First-principles data

EuBaPBr [R3m, rhombohedral]
functional: r²SCAN+rVV10
interband ε2 (0.5 eV): 6.5
interband ε2 (0.75 eV): 3.7
interband ε2 (1 eV): 2.7
interband ε2 (1.25 eV): 1.3
interband ε2 (1.5 eV): 1.2
interband ε2 (2 eV): 2.6

InCuZr [P6̄2m, hexagonal]
functional: DFT (r2SCAN)
interband ε2 (0.5 eV): 56
interband ε2 (0.75 eV): 40
interband ε2 (1 eV): 37
interband ε2 (1.25 eV): 37
interband ε2 (1.5 eV): 26
interband ε2 (2 eV): 21

Rh5Cu [P4/mmm]
functional: DFT (r2SCAN)
interband ε2 (3 eV): 15
interband ε2 (5 eV): 4.2

Zn₄La₃Ca [P4/mmm, tetragonal]
functional: DFT (r2SCAN)
interband ε2 (0.5 eV): 76
interband ε2 (0.75 eV): 46
interband ε2 (1 eV): 31
interband ε2 (1.25 eV): 27
interband ε2 (1.5 eV): 23
interband ε2 (2 eV): 20

Cu3Au-type ZnPt₃
functional: DFT (r2SCAN)
interband ε2 (0.5 eV): 40
interband ε2 (0.75 eV): 32
interband ε2 (1 eV): 36
interband ε2 (1.25 eV): 38
interband ε2 (1.5 eV): 29
interband ε2 (2 eV): 27

ZnAuNiNb [P4mm, tetragonal]
functional: DFT (r2SCAN)
interband ε2 (0.5 eV): 68
interband ε2 (0.75 eV): 42
interband ε2 (1 eV): 35
interband ε2 (1.25 eV): 24
interband ε2 (1.5 eV): 20
interband ε2 (2 eV): 16

GaIn₂Pt₂ [Immm, orthorhombic]
functional: DFT (r2SCAN)
interband ε2 (0.5 eV): 40
interband ε2 (0.75 eV): 20
interband ε2 (1 eV): 12
interband ε2 (1.25 eV): 13
interband ε2 (1.5 eV): 14
interband ε2 (2 eV): 13

AlAu₃ [C2/m, monoclinic]
functional: DFT (r2SCAN)
interband ε2 (3 eV): 9.9
interband ε2 (5 eV): 4.6

Co₂DyB₂ [I4/mmm, tetragonal]
functional: DFT (r2SCAN)
interband ε2 (0.5 eV): 19
interband ε2 (0.75 eV): 20
interband ε2 (1 eV): 31
interband ε2 (1.25 eV): 25
interband ε2 (1.5 eV): 17
interband ε2 (2 eV): 17

Li2Ca3N6 [Pmma]
functional: DFT (r2SCAN)
interband ε2 (0.5 eV): 35
interband ε2 (0.75 eV): 16
interband ε2 (1 eV): 15
interband ε2 (1.25 eV): 15
interband ε2 (1.5 eV): 14
interband ε2 (2 eV): 5.2

SnPdBiO₆ [P3̄1c, trigonal]
functional: DFT (r2SCAN)
interband ε2 (0.5 eV): 0.72
interband ε2 (0.75 eV): 1.6
interband ε2 (1 eV): 6.4
interband ε2 (1.25 eV): 4.1
interband ε2 (1.5 eV): 3.5
interband ε2 (2 eV): 4.7

SnRh₂Sb [Pmc2₁, orthorhombic]
functional: DFT (r2SCAN)
interband ε2 (0.5 eV): 7.1
interband ε2 (0.75 eV): 14
interband ε2 (1 eV): 25
interband ε2 (1.25 eV): 27
interband ε2 (1.5 eV): 24
interband ε2 (2 eV): 22